Calculated properties

tetragonal Fe$_2$Pt(114) (I4$_1$/amd)
functional: DFT-r2SCAN
surface energy per unit area: 2.08 J/m2

hexagonal SSb$_3$Sc$_5$(11-22) (P6$_3$/mcm)
functional: DFT-r2SCAN
surface energy per unit area: 0.90 J/m2

rhombohedral GeSb$_2$Se$_4$(10-17) (R3m)
functional: r²SCAN+rVV10
remark: may be polar
surface energy per unit area: 0.40 J/m2

triclinic strontium diselenite(001) (P-1)
functional: DFT-r2SCAN
surface energy per unit area: 0.24 J/m2

monoclinic MoO$_4$Zr(110) (P2/c)
functional: r²SCAN+rVV10
surface energy per unit area: 1.42 J/m2

Mo3Mn3B8 (Pmm2), (111) surface
functional: DFT-r2SCAN
surface energy per unit area: 2.15 J/m2

hexagonal Bi$_2$PtZr$_6$(11-20) (P-62m)
functional: DFT-r2SCAN
surface energy per unit area: 1.45 J/m2

monoclinic Ba$_2$NbNpO$_6$(11-2) (C2/m)
functional: DFT-r2SCAN
remark: perhaps lowered by a distortion
surface energy per unit area: 1.01 J/m2